Computed values

With vdW-DF2, we obtain for orthorhombic silicon mononitride in #58 a mean atomic volume of 13.1 Å3/atom.